PET-OMAD-S (machine-learned potential) gives Cd2La2Sb2N (I4/mmm) an elastic constant C44 of 3.32 GPa, a Voigt-Reuss-Hill Poisson ratio ν_VRH of 0.394, an aggregate compressional wave velocity VP of 3.372 km s⁻¹, a transverse sound velocity vt of the polycrystalline aggregate of 1.412 km s⁻¹ and a Debye temperature ΘD from the average sound velocity of 163.1 K.
PET-OMAD-S (machine-learned potential) predicts that HgBiP (P3m1) has an elastic constant C44 of 16.72 GPa, a Voigt-Reuss-Hill Poisson ratio ν_VRH of 0.316, an aggregate compressional wave velocity VP of 2.442 km s⁻¹, a transverse sound velocity vt of the polycrystalline aggregate of 1.268 km s⁻¹ and a Debye temperature ΘD from the average sound velocity of 145.2 K.
MACE-MPA-0 (machine-learned potential) gives Ti2Zn2C (R-3m) an elastic constant C44 of 26.03 GPa, a Voigt-Reuss-Hill Poisson ratio ν_VRH of 0.325, an aggregate compressional wave velocity VP of 5.424 km s⁻¹, a transverse sound velocity vt of the polycrystalline aggregate of 2.759 km s⁻¹ and a Debye temperature ΘD from the average sound velocity of 378.2 K.
PBEsol gives ordered Sn0.25Ge0.125Si0.625 (R3m) an elastic constant C44 of 38.28 GPa, a Voigt-Reuss-Hill Poisson ratio ν_VRH of 0.264, an empirically estimated Vickers hardness of 5.984 GPa, an aggregate compressional wave velocity VP of 5.585 km s⁻¹, a transverse sound velocity vt of the polycrystalline aggregate of 3.164 km s⁻¹ and a Debye temperature ΘD from the average sound velocity of 365.1 K.
PET-OMat-S (machine-learned potential) predicts that NiAu2 (I4/mmm) has an elastic constant C44 of 54.33 GPa, a Voigt-Reuss-Hill Poisson ratio ν_VRH of 0.403, an aggregate compressional wave velocity VP of 3.437 km s⁻¹, a transverse sound velocity vt of the polycrystalline aggregate of 1.385 km s⁻¹ and a Debye temperature ΘD from the average sound velocity of 187.4 K.
EAM (force field) gives Au3Ag3Al2 (P-62m) an elastic constant C44 of 24.82 GPa, a Voigt-Reuss-Hill Poisson ratio ν_VRH of 0.432, an aggregate compressional wave velocity VP of 3.181 km s⁻¹, a transverse sound velocity vt of the polycrystalline aggregate of 1.103 km s⁻¹ and a Debye temperature ΘD from the average sound velocity of 143.9 K.
EAM (force field) predicts that Ta2W2Ti (I4mm) has an elastic constant C44 of 112.8 GPa, a Voigt-Reuss-Hill Poisson ratio ν_VRH of 0.311, an aggregate compressional wave velocity VP of 4.628 km s⁻¹, a transverse sound velocity vt of the polycrystalline aggregate of 2.422 km s⁻¹ and a Debye temperature ΘD from the average sound velocity of 314.1 K.
MACE-MPA-0 (machine-learned potential) gives CoCu2SiSe4 (I-42m) (remark: not the ground state) an elastic constant C44 of 31.34 GPa, a Voigt-Reuss-Hill Poisson ratio ν_VRH of 0.343, an aggregate compressional wave velocity VP of 4.248 km s⁻¹, a transverse sound velocity vt of the polycrystalline aggregate of 2.079 km s⁻¹ and a Debye temperature ΘD from the average sound velocity of 251.7 K.
PET-OMAD-S (machine-learned potential) gives In4Ga3N3As4 (R3m) an elastic constant C44 of 23.06 GPa, a Voigt-Reuss-Hill Poisson ratio ν_VRH of 0.353, an empirically estimated Vickers hardness of 3.806 GPa, an aggregate compressional wave velocity VP of 4.315 km s⁻¹, a transverse sound velocity vt of the polycrystalline aggregate of 2.057 km s⁻¹ and a Debye temperature ΘD from the average sound velocity of 253.3 K.
PBEsol gives ZrAuCuZn (F-43m) an elastic constant C44 of 44.91 GPa, an orientationally averaged unscreened plasma frequency of 4.169 eV, a directionally averaged resistivity–mean free path product of 16.17 10⁻¹⁶ Ω m², a Voigt-Reuss-Hill Poisson ratio ν_VRH of 0.416, an aggregate compressional wave velocity VP of 4.072 km s⁻¹ and a transverse sound velocity vt of the polycrystalline aggregate of 1.542 km s⁻¹.
PET-MAD-S 1.6 (machine-learned potential) predicts that In5As2P3 (R3m) has an elastic constant C44 of 23.92 GPa, a Voigt-Reuss-Hill Poisson ratio ν_VRH of 0.305, an empirically estimated Vickers hardness of 4.126 GPa, an aggregate compressional wave velocity VP of 4.388 km s⁻¹, a transverse sound velocity vt of the polycrystalline aggregate of 2.322 km s⁻¹ and a Debye temperature ΘD from the average sound velocity of 258.3 K.
PET-OMat-S (machine-learned potential) predicts that ScPtCu (I4mm) has an elastic constant C44 of 44.31 GPa and a Voigt-Reuss-Hill Poisson ratio ν_VRH of 0.362.